Q: What does band alignment in G0W0 (on r2SCAN's bands) give for the (011) surface of Na3Li(SO4)2 [P-1]?
A: The ionisation energy by G0W0 at the most stable face is 7.66 eV and the electron affinity by G0W0 is -1.85 eV.

Task: estimate the HSE06+D3 result for SrHfSe3 [Pnma, orthorhombic].
Answer: computed least direct gap 0.72 eV, computed band gap with spin-orbit coupling 0.65 eV, density 6.86 g/cm³ and energy above competing phases -12 meV/atom

Q: What does r2SCAN+rVV10 give for Sr3BN3 [P4/mmm, tetragonal]?
A: The volume is 17.3 Å³ per atom.

Q: What does r²SCAN give for Rb2GeBr4 [P42/m]?
A: The density is 3.22 g/cm³ and the cohesive energy is 2.90 eV/atom.

Task: estimate the r2SCAN+rVV10 result for RaZn2As2 [I4/mmm, tetragonal].
Answer: bulk modulus 56 GPa

Q: What does r²SCAN give for the (102) surface of tetragonal CsN3 [I4/mcm, tetragonal]?
A: The surface energy is 0.16 J/m².

Task: estimate the r²SCAN result for a H interstitial in HfNb11N20 [Pm, monoclinic].
Answer: change of the cell's net moment with one H atom added 0.00 μB

Q: What does LDA give for the (100) surface of pyrite-type NiAs2 [Pa-3] (no spin)?
A: The surface energy is 1.06 J/m².

Q: What does HSE06 give for 6H-perovskite Ba3TiIr2O9?
A: The computed band gap is 0.00 eV.

When CuAlS2 (chalcopyrite) is measured, the band gap is 3.5 eV (approximate).
Task: estimate the HSE06 result for CuAlS2 [P3m1, trigonal].
Answer: computed band gap 2.27 eV

Task: estimate the r²SCAN result for tetragonal Ba2YCu3O6 [P4/mmm].
Answer: shear modulus 47 GPa and Young's modulus 124 GPa

Q: What does the study of a defect (r2SCAN, against HSE06's band edges) give for Pb on Bi's site in Bi6SeO12 [R-3]?
A: The defect's formation energy in mid-gap, under the growth that favours it is 0.26 eV.